a-In–Ga–Zn–O with cation ratio In:Ga:Zn = 2:3:1, O atom (bonded to 3 In and 1 Ga; 2.33 Å from the defect) at an O vacancy (charge +2; the missing O was bonded to 4 In; nearest metals In at 2.2 Å, In at 2.4 Å, In at 2.6 Å, Ga at 2.7 Å and In at 2.8 Å)
functional: HSE06 on r2SCAN geometries
remark: such values missed their lab check; a learned potential made the glass
oxygen-17 quadrupolar coupling C_Q: 4.84 MHz